Ti6C5 in C2/m, (110) surface, 4.4 Å film; vdW-DF3-opt1; work function: 3.1 eV
MoCo3 in Pmmn, (100) facet, 8.0-Å-thick slab; r2SCAN (remark: doubtful); work function: 4.9 eV
MnSn in P6/mmm, (10-11) facet, 10.6-Å-thick slab; PBEsol; work function: 4.4 eV
NbFeNi2 in I4/mmm, (100) facet, 9.0-Å-thick slab; HSEsol (remark: doubtful); work function: 4.3 eV
LaPdGeP in P4/nmm, (100) facet, 10.4-Å-thick slab; HSE06; work function: 3.7 eV
La5RuSn2, (010) film, ~12 Å thick, indexed on the ordered crystal's axes, outermost La replaced by Y; r2SCAN; work function: 3.1 eV
Hf2Zn2Ga in Cmmm, (110) facet, 4.0-Å-thick slab; HSE12+SOC (remark: doubtful); work function: 4.1 eV
La3NPSb in P21/m, (001) surface, 9.2 Å film; PBEsol; work function: 2.9 eV